According to r²SCAN, hexagonal Ag₂GeSiY₂ [P6̄m2, No. 187] has an electrons per atom (filled shells, Y 4d) of 2.0, a band centre from the Fermi level (filled shells, Y 4d) of -2.71 eV, an electrons per atom (filled shells, Ag 4d) of 9.7, a band centre from the Fermi level (filled shells, Ag 4d) of -5.77 eV, an electrons per atom (filled shells, Ge 4s) of 1.4 and a band centre from the Fermi level (filled shells, Ge 4s) of -9.05 eV.